Calculated properties

| Formula | Case | Functional | Remark | Result |
|---|---|---|---|---|
| methylated a-SiO2 representing SiOCH, with surface densities of 2.8 nm⁻² for Si-CH3 and 1.4 nm⁻² for OH | reaction O-H* + WCl5 → O-WCl4* + HCl, supercell area 1.45 nm², p_gas = 10 Pa | transition-state theory on optB88-vdW//r²SCAN+rVV10 | r2SCAN+rVV10 missed its lab check on sticking probabilities; one patch of a glass that a learned potential made; the slab may have a lower form | lg(r_net / s⁻¹) per site, competing pathways excluded, T = 150 °C 3.5; lg(r_net / s⁻¹) per site, competing pathways excluded, T = 250 °C 2.6; lg(r_net / s⁻¹) per site, competing pathways excluded, T = 350 °C 2.0; lg(r_net / s⁻¹) per site, competing pathways excluded, T = 450 °C 1.6 |
| AlHBr2 adsorbed on W(110) | - | detailed balance with unit sticking on r²SCAN+rVV10//rev-vdW-DF2 | the same calculation in rev-vdW-DF2 missed its lab check on binding energies; some starts fell apart, so it may be short-lived | desorption rate constant at 200 °C, log10(k/s⁻¹) -18.0; desorption rate constant at 300 °C, log10(k/s⁻¹) -12.0; desorption rate constant at 400 °C, log10(k/s⁻¹) -7.7 |